DFT results

1. AlC$_{2}$Hf (P4/mmm), neutral vacant carbon site (next to 4 Al and 2 Hf), 32-atom cell: MS-PBEl density of states within about 0.4 eV of the Fermi energy 0.346 states/eV per atom
2. Ca$_{2}$Mg$_{5}$Y (I4/mmm), neutral native calcium interstitial, 32-atom cell: r2SCAN meta-GGA density of states within about 0.4 eV of the Fermi energy 0.641 states/eV per atom
3. CaIn$_{2}$Pd$_{4}$, (100)-oriented slab, about 12 Å thick (on the ordered crystal's own axes), with Ba for the outermost Ca: DFT-LDA work function Φ 3.58 eV
4. AgGaMgPt (F$\bar{4}$3m): HSE06 hybrid DFT density of states within about 0.2 eV of the Fermi energy 0.252 states/eV per atom, mean carrier speed at the Fermi energy 13.08 10⁵ m/s
5. Ca2ZnSi2O7 (P-421m), Al substituting for Zn, 1 in 4: PET-OMat-S+D3(BJ) (machine-learned potential) ΔE$_{sub}$ -3.06 eV
6. F$_{2}$NP (Cmc2$_{1}$), arsenic substituting for phosphorus, 1 in 8: DD-RSH-CAM calculated maximum bandgap in the neighbourhood of the Fermi energy 9.882 eV, calculated highest occupied to lowest unoccupied eigenvalue gap 9.882 eV
7. HTe$_{2}$V (R3m): HSE06+D3 lattice constant a 3.401 Å, unit cell dimension c 21.74 Å, density ρ 7.027 g/cc, mean nearest-neighbor separation 2.324 Å, average interlayer distance d 7.246 Å
8. NaP$_{2}$S$_{6}$Sc (Fdd2), germanium substituting for phosphorus, 12.5% Ge: r2SCAN meta-GGA net spin magnetisation per cell 1 Bohr magnetons, largest on-site spin moment 0.089 Bohr magnetons
9. Fe$_{2}$NbV (P4/mmm): r2SCAN meta-GGA (remark: doubtful) density of states within about 0.4 eV of the Fermi energy 0.818 states/eV per atom, near-E$_{F}$ spin polarization 16.75 %, largest on-site spin moment 2.300 Bohr magnetons
10. Ba$_{2}$N$_{3}$P (P$\bar{1}$): MACE-MPA-0+D3(BJ) (machine-learned potential) bulk elastic modulus 77 GPa
11. strontium metavanadate (SrV$_{2}$O$_{6}$) (C2/c), (001)-oriented surface, 8.4 Å film: GGA-PBEsol EA 3.92 eV
12. Cd$_{3}$Ga$_{2}$GeO$_{8}$ (Cm), neutral vacant cadmium site (site 3 of 3), 28-atom cell: HSE06 hybrid DFT calculated maximum bandgap in the neighbourhood of the Fermi energy 0.775 eV, calculated highest occupied to lowest unoccupied eigenvalue gap 0.742 eV, net spin magnetisation per cell 2 Bohr magnetons, largest on-site spin moment 0.675 Bohr magnetons